According to r2SCAN+rVV10, an unsupported (010) nanosheet comprising 6 cationic layers of orthorhombic Pca21-ZrO2 (polar axis along c, clean surfaces) (remark: not checked against measurements) has a surface energy (mean of both faces) of 2.09 J/m2, an energy relative to the bulk monoclinic (P21/c) phase of 618.5 meV per cation, an energy of the crystal that it was cut from relative to the bulk monoclinic (P21/c) phase of 34.8 meV per cation and a magnitude of the difference between its faces' vacuum levels of 0.00 eV.
At the one-shot HSE06 on r2SCAN+rVV10 orbitals and geometries level, an unsupported (110) nanosheet comprising 8 cationic layers of orthorhombic Pca21-Hf0.5Zr0.5O2 (spontaneous polarization along c, Hf/Zr/Hf/Zr plane sequence, top and bottom surfaces each with 3 HF added per 37 Å²) (remark: not checked against measurements) shows a surface energy (mean of both faces, relative to the crystal and free HF at 0 K) of -0.96 J/m2, an energy relative to the bulk monoclinic (P21/c) phase and free HF at 0 K of -210.3 meV per cation, an energy of the crystal that it was cut from relative to the bulk monoclinic (P21/c) phase of 66.7 meV per cation and an energy change from the bare film (per HF taken up, negative if favorable) of -1.958 eV.
According to PBEsol on r2SCAN+rVV10 geometries, an unsupported 5-cation-layer HfO2 (100) slab cleaved from the antipolar Pbca phase (indices in the a, b, c = 10.0, 5.2, 5.0 Å setting, adsorbate-free) (remark: not checked against measurements) has a surface energy (mean of both faces) of 2.04 J/m2, an energy relative to the bulk monoclinic (P21/c) phase of 711.8 meV per cation, an energy of the crystal that it was cut from relative to the bulk monoclinic (P21/c) phase of 42.3 meV per cation and a magnitude of the difference between its faces' vacuum levels of 0.19 eV.
At the r2SCAN on r2SCAN+rVV10 geometries level, a free-standing α-Al2O3(0001) slab (corundum, R-3c) with 8 cation layers (indices based on a 4.8 × 4.8 × 13.0 Å unit cell, +2% in-plane biaxial strain, no adsorbates) (remark: not checked against measurements) shows a surface energy (mean of both faces, relative to the equally strained crystal) of 1.67 J/m2, an energy relative to the bulk α (corundum, R-3c) phase without strain of 292.7 meV per cation, an energy of the equally strained crystal that it was cut from relative to the bulk α (corundum, R-3c) phase without strain of 27.6 meV per cation and a magnitude of the difference between its faces' vacuum levels of 0.01 eV.
According to PBEsol on r2SCAN+rVV10 geometries, a freestanding rutile-type TiO2 (P42/mnm) nanosheet with (100) faces and a thickness of 5 cation layers (nothing adsorbed on either face) (remark: not checked against measurements) has a surface energy (mean of both faces) of 0.85 J/m2 and a magnitude of the difference between its faces' vacuum levels of 0.00 eV.
At the rev-vdW-DF2 level, a (101) slab of orthorhombic IrSi (Pnma, No. 62) (outer planes as cut: Ir2/Ir2/Si/Si at depths of 0.0/1.7/1.9/2.5 Å, axes: 5.6 × 3.3 × 6.3 Å) (remark: not checked against measurements) shows a surface energy (at mid-range chemical potentials) of 4.26 J/m2, a surface energy (Si-poor limit) of 3.81 J/m2 and a surface energy (Si-rich limit) of 4.70 J/m2.
According to PBEsol on r2SCAN+rVV10 geometries, an unsupported w-ZnO(11-20) film (P6_3mc, 10 cation layers) (adsorbate: O as peroxide, atoms added per face per cell: 1, cell area: 29 Å²) (remark: not checked against measurements) has a surface energy (mean of both faces, relative to the crystal and free O2 at 0 K) of 1.52 J/m2, an energy relative to the bulk wurtzite (P63mc) phase and free O2 at 0 K of 276.4 meV per cation, an energy change from the bare film (per O added as a peroxide, taking up O2, negative if favorable) of 0.863 eV and a magnitude of the difference between its faces' vacuum levels of 0.00 eV.
At the DFT-PBEsol level, the (5 -1 1) surface of NiAl (Pm-3m) (unreconstructed, vicinal to Al-ended (100), lowest-energy edge termination in PBEsol at midway chemical potentials, whose least coordinated atom is Al with 7 neighbours, with 1 fewer Al atom per period than the crystal and its terraces would have) (remark: not checked against measurements) shows a surface energy (chemical potentials midway between the pure elements' limits) of 2.24 J/m2.
According to one-shot HSE06 on r2SCAN+rVV10 orbitals and geometries, a free-standing (0001) film of 8 cation layers cut from α (corundum, R-3c) Ga2O3 (indexed on a 5.0 × 5.0 × 13.4 Å cell, bare) (remark: not checked against measurements) has a surface energy (mean of both faces) of 1.07 J/m2, an energy relative to the bulk β (C2/m) phase of 251.9 meV per cation and an energy of the crystal that it was cut from relative to the bulk β (C2/m) phase of 72.4 meV per cation.
At the r2SCAN on r2SCAN+rVV10 geometries level, a free-standing fluorite (Fm-3m) CeO2(111) slab with 3 cation layers (nothing adsorbed on either face) (remark: not checked against measurements) shows a surface energy (mean of both faces) of 0.84 J/m2, an energy relative to the bulk cubic (fluorite, Fm-3m) phase of 448.1 meV per cation and a magnitude of the difference between its faces' vacuum levels of 0.01 eV.
At the RPBE on rescaled PBEsol geometries level, the (223) surface of CoSi2 (fluorite structure, unreconstructed, terrace ending in a whole Si-Co-Si layer, vicinal to (111), second lowest-energy edge termination in PBEsol at midway chemical potentials, whose least coordinated atom is Si with 5 neighbours, stoichiometric) (remark: not checked against measurements) shows a surface energy of 1.58 J/m2.
According to RPBE//rev-vdW-DF2, a (001) slab of tetragonal WSi2 (I4/mmm, No. 139) (outer planes as cut: W/Si/Si/W at depths of 0.0/1.3/2.6/3.9 Å, axes: 3.2 × 3.2 × 7.9 Å) (remark: not checked against measurements) has a surface energy (at mid-range chemical potentials) of 4.11 J/m2.
At the r2SCAN+rVV10 level, a freestanding GaN thin film with (110) surfaces and 7 cation layers derived from the Fm-3m rocksalt structure (nothing adsorbed on either face) (remark: not checked against measurements; unsure, as the film's gap is nearly or fully closed in r2SCAN+rVV10; it may have no barrier to the lower form; only metastable) shows a surface energy (mean of both faces) of 2.39 J/m2, an energy relative to the bulk wurtzite (P63mc) phase of 1404.6 meV per cation, an energy above the lowest structure found for this film of 249 meV per cation and a magnitude of the difference between its faces' vacuum levels of 0.00 eV.
According to rev-vdW-DF2, a (111) slab of orthorhombic HfSi (Pnma, No. 62) (outer planes as cut: Hf/Hf/Si/Hf at depths of 0.0/0.3/0.6/0.7 Å, axes: 6.9 × 3.8 × 5.2 Å) (remark: not checked against measurements) has a surface energy (at mid-range chemical potentials) of 2.74 J/m2, a surface energy (Si-poor limit) of 2.61 J/m2 and a surface energy (Si-rich limit) of 2.87 J/m2.
According to r2SCAN on r2SCAN+rVV10 geometries, a free-standing (110) film of 12 cation layers cut from rock salt (Fm-3m) MgO (bare) (remark: not checked against measurements) has a surface energy (mean of both faces) of 2.52 J/m2, an energy relative to the bulk rock salt (Fm-3m) phase of 324.9 meV per cation and a magnitude of the difference between its faces' vacuum levels of 0.00 eV.
At the r2SCAN+rVV10//rev-vdW-DF2 level, a (101) slab of tetragonal ZrAl3 (I4/mmm, No. 139) (outer planes as cut: Al/Zr/Al/Zr at depths of 0.0/0.5/1.0/1.4 Å, axes: 4.0 × 4.0 × 17.3 Å) (remark: not checked against measurements) shows a surface energy (at mid-range chemical potentials) of 2.19 J/m2.